| compound | case | functional | remark | result |
|---|---|---|---|---|
| bare molybdenum(110) | reaction MoF6 → MoF4* + F* + F* at a full inhibitor layer of (dimethylamino)trimethylsilane (bound by SiMe3(NMe2) → SiC5H14N* + ½ H2; 2.0 per nm²), A = 1.54 nm² per cell | r2SCAN+rVV10 | not checked against measurements; other bonds change too; the inhibitors move aside, over an unknown barrier | transition-state energy relative to the separated reactants -3.53 eV; ΔE_rxn (separated reactants → adsorbed products) -4.44 eV |
| bare copper(111) | reaction [C6H6O3P]* + HfCl4 → Cl* + [C6H6O3P]HfCl3* at a full inhibitor layer of phenylphosphonic acid (bound by PhPO3H2 → PC6H6O3* + ½ H2; 4.7 per nm²), A = 1.48 nm² per cell | r2SCAN+rVV10 | not checked against measurements; a higher saddle may lie on the way; from a constrained structure, not a true saddle; includes a rearrangement of the surface | transition-state energy relative to the separated reactants 0.74 eV; activation barrier from the adsorbed state 1.18 eV |
| amorphous SiO2 with 4.1 OH per nm² | reaction O-H* + MoO2Cl2 → O-MoO2Cl* + HCl at a full inhibitor layer of phenol (bound by phenol + OH* → C6H5O* + H2O; 4.1 per nm²), less one molecule per cell,, 1.45 nm² cell | ωB97M-V//r2SCAN+rVV10 | not checked against measurements; one patch of a glass that a learned potential made; the slab has a lower form | transition-state energy relative to the separated reactants 0.91 eV; activation barrier from the adsorbed state 1.50 eV; ΔE_rxn (separated reactants → adsorbed products) 0.65 eV; reaction energy between isolated reactants and isolated products 0.18 eV |
| bare Ru(0001) | reaction Ru(EtCp)2 → C14H17Ru* + H* (by C-H scission; Ru(EtCp)2 = bis(ethylcyclopentadienyl)ruthenium) at a full inhibitor layer of (tert-butyl)(dimethylamino)dimethylsilane (bound by SiMe2(tBu)(NMe2) → SiC8H20N* + ½ H2; 1.9 per nm²), 1.57 nm² cell | r2SCAN+rVV10 | not checked against measurements; an unconfirmed saddle; the inhibitors move aside, over an unknown barrier | transition-state energy relative to the separated reactants 1.10 eV; activation barrier from the adsorbed state 1.96 eV; transition-state energy difference between the inhibited and uninhibited surfaces (inhibited − uninhibited, each at its best site) 3.39 eV |
| TiN(111) with a full monolayer of O at the next-layer N lattice sites and 1/3 ML H bonded to O | reaction O-[C6H11]* + Hf(NMe2)4 → O-Hf(NMe2)3* + [C6H11]NMe2 (Hf(NMe2)4 = tetrakis(dimethylamido)hafnium) at a full inhibitor layer of 3-hexyne (bound by hexyne + H* → C6H11*; 3.1 per nm²), less one molecule per cell,, A = 1.62 nm² per cell | rev-vdW-DF2//r2SCAN+rVV10 | not checked against measurements; a surface atom is drawn up, over an unknown barrier; from a constrained structure, not a true saddle; other bonds change too | transition-state energy relative to the separated reactants 3.00 eV; activation barrier from the adsorbed state 3.54 eV |
| hydroxylated monoclinic ZrO2(-111), with 4.5 bridging OH per nm², carrying the product of O-H* + Ru(dmpd)2 → O-Ru(dmpd)* + Hdmpd | reaction Ru(dmpd)* + H2 → RuH(dmpd)* + H* (with that H on an atom that held the fragment), A = 1.33 nm² per cell | r2SCAN+rVV10 | not checked against measurements; the precursor's own reaction is doubtful | transition-state energy relative to the separated reactants 0.41 eV; ΔE_rxn (separated reactants → adsorbed products) -0.46 eV |
| amorphous MoO3 slab with a surface OH density of 4.1 per nm², modeling the native oxide on molybdenum | reaction Ru(tmm)(CO)3 → Ru(tmm)(CO)2* + CO (Ru(tmm)(CO)3 = tricarbonyl(trimethylenemethane)ruthenium) at a full inhibitor layer of ethanol (bound by EtOH + OH* → C2H5O* + H2O; 3.4 per nm²), less one molecule per cell,, A = 1.46 nm² per cell | optB88-vdW//r2SCAN+rVV10 | not checked against measurements; from a constrained structure, not a true saddle; one patch of a glass that a learned potential made | transition-state energy relative to the separated reactants 0.59 eV; activation barrier from the adsorbed state 1.50 eV; transition-state energy difference between the inhibited and uninhibited surfaces (inhibited − uninhibited, each at its best site) 0.11 eV |
| wurtzite-type CoO(0001) surface with a bridging OH coverage of 5.7 nm⁻² (model of the native oxide of Co) | reaction Ru(acac)2(CO)2 → Ru(acac)(CO)2* + acac* (Ru(acac)2(CO)2 = bis(acetylacetonato)dicarbonylruthenium), A = 1.40 nm² per cell | r2SCAN+rVV10 | this method missed its lab check on barriers; a lower path may exist | transition-state energy relative to the separated reactants 0.06 eV |
| Si(100)-(2×1), with one NH2 and one H on each dimer, and every NH2 on the same side of the row | reaction N-H* + HfCl4 → N-HfCl3* + HCl at a full inhibitor layer of butanethiol (bound by BuSH + NH2* → C4H9S* + NH3; 3.4 per nm²), less one molecule per cell,, 1.18 nm² cell | optB88-vdW//r2SCAN+rVV10 | not checked against measurements; from a constrained structure, not a true saddle | transition-state energy relative to the separated reactants 0.00 eV; activation barrier from the adsorbed state 1.56 eV; transition-state energy difference between the inhibited and uninhibited surfaces (inhibited − uninhibited, each at its best site) 0.41 eV |
| bare W(110) | reaction Hf(NMe2)4 → C8H23HfN4* + H* (by C-H scission; Hf(NMe2)4 = tetrakis(dimethylamido)hafnium) at a full inhibitor layer of benzoic acid (bound by PhCOOH → C7H5O2* + ½ H2; 2.0 per nm²), 1.48 nm² cell | optB88-vdW//r2SCAN+rVV10 | not checked against measurements | transition-state energy relative to the separated reactants -0.20 eV; activation barrier from the adsorbed state 0.86 eV; transition-state energy difference between the inhibited and uninhibited surfaces (inhibited − uninhibited, each at its best site) 2.72 eV; ΔE_rxn (separated reactants → adsorbed products) -1.05 eV |
| amorphous HfO2 with 6.7 OH per nm² | reaction [C6H6N]* + HfCp(OMe)3 → OMe* + [C6H6N]Hf(C5H5)(OMe)2 (HfCp(OMe)3 = (cyclopentadienyl)trimethoxohafnium) at a full inhibitor layer of aniline (bound by aniline + OH* → C6H6N* + H2O; 4.2 per nm²), less one molecule per cell,, 1.19 nm² cell | rev-vdW-DF2//r2SCAN+rVV10 | not checked against measurements; from a constrained structure, not a true saddle; one patch of a glass that a learned potential made; the products lie above the transition state | transition-state energy relative to the separated reactants 0.12 eV |
| amorphous Si3N4 with 4.3 NH2 and 4.3 NH per nm², carrying the product of Ru(PhEt)(Et-chd) → Ru(PhEt)* + Et-chd | reaction Ru(PhEt)* + H2 → Ru(PhEt)(H2) (which leaves the surface, with the co-reactant's H-H bond parted), A = 1.16 nm² per cell | optB88-vdW//r2SCAN+rVV10 | not checked against measurements; a higher saddle may lie on the way; a lower path may exist; a spin crossing wasn't calculated; its edge-sharing tetrahedra may be unusually reactive; its electronic state is in doubt; one patch of a glass that a learned potential made; the precursor's own reaction is doubtful; the reference surface relaxed to a lower form; the slab has a lower form; the surface rearranged as it relaxed | transition-state energy relative to the separated reactants 0.37 eV |
| non-crystalline Al2O3 with 7.2 surface OH groups per square nanometer | reaction O-H* + SiHCl3 → O-SiHCl2* + HCl, A = 1.11 nm² per cell | optB88-vdW//r2SCAN+rVV10 | r2SCAN+rVV10 missed its lab check on barriers; a lower path may exist; an adduct forms first, over the path's highest saddle; one patch of a glass that a learned potential made; other bonds change too; the slab has a lower form | transition-state energy (relative to the separated reactants, after an earlier step) -0.87 eV |